Fe2Co (P-3m1, trigonal), +3% biaxial strain in the (0001) plane, other dimensions held by DFT-LDA -> near-Fermi-level density of states (DOS, window half-width ≈ 0.2 eV) 0.550 states/eV per atom, spin polarization ratio near the Fermi energy -33.64 %, maximum local spin moment 2.662 μB